DFT results

Compound & Space group & Case & Functional & Remark & (0/-1) transition level above the valence band maximum under +2% biaxial (001) in-plane strain, for the lowest-energy orientation [eV] \\
\hline
cubic BAs & F-43m & Be on B's site next to C on As's site, in its lowest form at each charge & hybrid DFT (HSE06) & a charge isn't stable at this strain; not checked against measurements & -0.031 \\